{"compound": "w-BN", "space_group": "P63mc", "system": "(11-20) surface, 5.1 Å film", "method": "HSE06@PBE", "calculated band-gap energy [eV]": 5.43, "observed": "bulk BN (hexagonal, P63/mmc): band gap 5.96 eV (indirect)"}
{"compound": "CdCaC2O6", "space_group": "R-3, No. 148", "method": "DFT (PBEsol)", "calculated band-gap energy [eV]": 3.54}
{"compound": "GeSi3O8", "space_group": "Immm, No. 71", "system": "(010) surface, 9.1 Å slab", "method": "HSE06@PBE", "calculated band-gap energy [eV]": 4.80}
{"compound": "AlOCl", "space_group": "Pmmn, No. 59", "method": "PBE+D3(BJ)", "calculated band-gap energy [eV]": 5.78}
{"compound": "MgZnO2", "system": "(110) film, about 8 Å thick ({100} on the underlying cubic axes)", "method": "PBE0@PBE", "calculated band-gap energy [eV]": 3.77}
{"compound": "1T-HfS2", "space_group": "P-3m1, No. 164", "system": "2D sheet, 3 ML", "method": "PBE0@PBE", "calculated band-gap energy [eV]": 2.67, "observed": "bulk HfS2 (P-3m1): band gap 1.96 eV (indirect)"}
{"compound": "ScAuSSe", "space_group": "P3m1, No. 156", "system": "2D sheet, 2 ML", "method": "vdW-DF-cx", "calculated band-gap energy [eV]": 0.00}
{"compound": "SnGe2N4", "space_group": "P21/m, No. 11", "system": "(010) surface, 8.1 Å slab", "method": "DFT (PBE)", "calculated band-gap energy [eV]": 0.18}
{"compound": "B4As3N", "space_group": "P-43m, No. 215", "method": "DFT (LDA)", "calculated band-gap energy [eV]": 0.41}
{"compound": "TiGe2O6", "space_group": "C2, No. 5", "method": "HSEsol", "calculated band-gap energy [eV]": 5.93}
{"compound": "PbCaS2", "space_group": "R-3m, No. 166", "method": "GLLB-SC", "calculated band-gap energy [eV]": 3.10}
{"compound": "KSbO2", "space_group": "C2/c, No. 15", "system": "(001) surface, 6.9 Å slab", "method": "hybrid DFT (HSE06)", "calculated band-gap energy [eV]": 2.91}